Computed values

[GGA-PBEsol] NbTa2 (P-3m1) (remark: without LO-TO splitting): highest zone-center phonon frequency = 203 cm-1
[PET-MAD-S 1.6 (machine-learned potential)] monoclinic NbSi4W (C2/m) (remark: without LO-TO splitting): highest zone-center phonon frequency = 389 cm-1
[MACE-MPA-0 (machine-learned potential)] tetragonal Ba2HgO4Zn (P4/mmm), -2% biaxial strain in the (001) plane (remark: without LO-TO splitting): highest zone-center phonon frequency = 589 cm-1
[MACE-MPA-0 (machine-learned potential)] MnPtBi (P42/mmc) (remark: without LO-TO splitting): highest zone-center phonon frequency = 159 cm-1
[Stillinger-Weber (force field)] molybdenum ditelluride (MoTe2), 2D sheet, +1.2% uniaxial strain along a shortest lattice vector (remark: without LO-TO splitting): highest zone-center phonon frequency = 331 cm-1
[MACE-MPA-0 (machine-learned potential)] tetragonal O6SrTi3 (P4/mmm) (remark: without LO-TO splitting): highest zone-center phonon frequency = 722 cm-1
[DFT-LDA] CdCl2-type nickel dichloride, +2% biaxial strain in the (0001) plane (remark: without LO-TO splitting): highest zone-center phonon frequency = 281 cm-1
[PET-OMat-S (machine-learned potential)] monoclinic CoCu3Ni2 (Cm) (remark: without LO-TO splitting): highest zone-center phonon frequency = 267 cm-1